r2SCAN+rVV10 predicts that amorphous InGaZnO4 with 0.9 HF nm⁻² adsorbed on the clean surface (1.16 nm^2 surface supercell) (remark: one patch of a glass that a learned potential made) has a Q_Bader (mean, before modification) of surface Zn that ends up bonded to 1 added F of 1.28 e, a mean net atomic charge (Bader) after modification, surface Zn with 1 added F neighbors of 1.34 e, a starting mean length of the surviving Zn–O back bonds at surface Zn to which 1 added F will be bonded of 1.905 Å and a mean Zn–O back-bond length after modification, intact back bonds of surface Zn bonded to 1 added F of 1.962 Å.
LAK on r2SCAN geometries predicts that an O atom (bonded to 3 In and 1 Ga at 1.90 to 2.24 Å) in amorphous multicomponent oxide with In, Ga and Zn cations in a mole ratio of 2:1:2 (undefected host, quenched structure no. 3) (remark: such values missed their lab check; a learned potential made the glass) has a nuclear quadrupole coupling constant C_Q of ¹⁷O of -1.78 MHz.
harmonic transition-state theory on r2SCAN+rVV10//rev-vdW-DF2 predicts that the reaction Ru(C2H5)Cp(CO)2* + O* → Ru(cyclo[CCHCHCHCH])(C2H5)(CO)2* + OH* on Ru(10-11) (remark: the same calculation in rev-vdW-DF2 missed its lab check on barriers; a lower minimum lies just before the saddle) has a log10 of the forward rate coefficient in s⁻¹ per surface site at 200 °C, for unit coverages of the reactants of 7.0, a log10 of the forward rate coefficient in s⁻¹ per surface site at 300 °C, for unit coverages of the reactants of 8.1 and a log10 of the forward rate coefficient in s⁻¹ per surface site at 400 °C, for unit coverages of the reactants of 8.9.
DFT-r2SCAN predicts that an O atom (bonded to 3 In and 1 Zn at 2.05 to 2.24 Å) in amorphous In-Zn oxide (In:Zn = 2:1) (defect-free, quenched sample 1) (remark: such values missed their lab check; a learned potential made the glass) has a nuclear quadrupole coupling constant C_Q of ¹⁷O of 3.14 MHz and a quadrupolar asymmetry parameter ηQ of 0.84.
rev-vdW-DF2 gives the C in-diffusion saddle point for the Al termination of RuAl(100) (1.4 C atoms per nm², between the lowest-energy surface and subsurface (depth ≤ 2.15 Å) sites) a signed vertical distance of C above the clean slab's top atoms of -0.02 Å, a minimum C–Ru interatomic distance of 1.91 Å, a minimum C–Al interatomic distance of 1.93 Å and a Bader effective charge of C of -1.30 e.
r2SCAN ΔSCF predicts that P incorporated on the Si sublattice next to C incorporated on the N sublattice in beta-Si3N4 (charge 0, on the N site with 3 Si at 1.73 to 1.74 Å, atom: P with 1 C at 1.66 Å and 3 N at 1.69 Å, part of the defect) (remark: such values missed their lab check, which had only other elements) has a P 2p BE shift referenced to the phosphorus-on-silicon defect with charge +1 of -1.61 eV, an initial-state P 2p binding-energy shift with respect to the P_Si defect with charge +1 of -1.51 eV and a P 2p XPS shift due to final-state effects (referenced to phosphorus substituting for silicon in the +1 charge state) of -0.10 eV.
rev-vdW-DF2 gives decomposition of adsorbed Rh(CH3)(PF3)2 to adsorbed Rh(PF3)2 and adsorbed CH3 on the Rh(111) surface (remark: DFT didn't follow the whole path) a Rh-C bond length in the transition state (breaking bond) of 2.25 Å, a TS imaginary mode frequency with a frozen slab (absolute value) of 194 cm^-1, a transition-state net Bader charge of the adsorbate of -0.12 e and a zero-point energy correction to the forward activation energy of -0.06 eV.
RPBE ΔSCF on r2SCAN+rVV10 geometries gives a surface Ti atom (bonded to 5 N, and to N of the adsorbate; 0.1 Å below the adsorbate-free surface's top heavy atom; one of 2 alike) beside the adsorbed product of the step Hf(NMe2)4 → Hf(NMe2)3* + NMe2* on bare TiN(100) (coverage 0.86 per nm²) (remark: its lab check passed, but had no case like this; the program warned about the relaxation's electronic state; the product may have lower forms) a Ti 2p3/2 core-level shift with respect to the substrate line of -0.07 eV.